{"compound": "Sn₂SiGe", "space_group": "#44", "method": "AM05", "remark": "doubtful: it includes the strain energy of another functional's geometry", "energy of mixing from SnGe and SnSi in the P-6m2 structure [meV/atom]": 3.280}